Q: What does r2SCAN give for monoclinic ordered Cs₀.₅Rb₁.₅MgSn (#6)?
A: The m_e* is 0.32 m₀.